crystal, space group, case, functional, surface energy σ [J/m2]
TiTaMn6, Fm-3m, (211) slab, r²SCAN, 1.98
MgZrN2, I41/amd, (100) surface, r²SCAN, 1.31
Mn6WO12, R-3, (11-20) slab, r²SCAN, 0.57
Be2Sb2O7, P-1, (001) slab, GGA-PBEsol, 1.00